First-principles data

formula & symmetry & system & method & depth of the Be K edge's first peak under the conduction band by the Bethe-Salpeter equation [eV] & linear dichroism of the Be K edge [Mb] \\
\hline
Be6CH4Cl12 & I-43m & element: Be & BSE on r²SCAN & 3.5 & 0.000 \\
BeCH4I2 & Ama2 & element: Be & BSE on r²SCAN & 2.6 & 5.4 \\